We ran r2SCAN+rVV10 on MoO2Cl2 adsorbed on wurtzite-phase ZnO(0001) hydroxylated to a coverage of 5.6 bridge-bonded OH per nm² (in-plane cell area 1.08 nm²) (remark: includes a rearrangement of the surface; the polar slab has an unscreened field) and found that its closest approach of the molecule's Mo to any surface O atom is 1.79 Å, its closest approach of the molecule's Cl to any surface Zn atom is 2.34 Å, its closest approach of the molecule's O to any surface Zn atom is 2.00 Å, its max. Δd/d$_{0}$ of the molecule's Mo-Cl bonds on adsorption is 18 % and its net Bader charge of the adsorbed molecule is -0.46 e.